Simulation summary

| Crystal | Symmetry | System | Method | Remark | γ_surf [J m-2] |
|---|---|---|---|---|---|
| cesium magnesium telluride Cs2MgTe2 | Ibam | (130)-oriented surface | r2SCAN+rVV10 | - | 0.2 |
| stannite-type GaZn2CuS4(102) surface | - | - | r2SCAN+rVV10 | - | 0.7 |
| Fe8HfSe15 | P1 | (010) surface | r2SCAN | - | 0.2 |
| actinium aluminum selenide Ac3AlSe6 | Cmc21 | (131)-oriented surface | r2SCAN+rVV10 | - | 0.7 |
| K3GeTe3(210) surface | C2/c | - | r2SCAN+rVV10 | - | 0.4 |
| ZrPt6Sn | P4/mmm | (111) surface | r2SCAN+rVV10 | - | 2.2 |
| La16Pd15GeSb32 | I-42m | (101) surface | r2SCAN+rVV10 | - | 1.0 |
| intermetallic Mn2Fe5Al(112) surface | I4/mmm | - | r2SCAN | - | 2.3 |
| AsTe(211) surface | Fm-3m | - | r2SCAN | - | 0.3 |
| strontium ruthenium niobium oxide Sr2RuNbO6 | I4/m | (001)-oriented surface | r2SCAN | - | 1.3 |
| Cu3Ru4O12 | Im-3 | (211) surface | r2SCAN | - | 1.5 |
| strontium lutetium ruthenium oxide Sr2LuRuO6 | P21/c | (010)-oriented surface | r2SCAN | - | 1.4 |
| Zr3Si | P42/n | (210) surface | r2SCAN | - | 2.0 |
| HfGe11N16(101) surface | Pm | - | r2SCAN | may be polar | 1.7 |
| alpha-Sr2P2O7(012) surface | - | - | r2SCAN+rVV10 | - | 0.9 |
| niobium nickel boride NbNiB2 | Pnma | (201)-oriented surface, no spin | r2SCAN | - | 3.0 |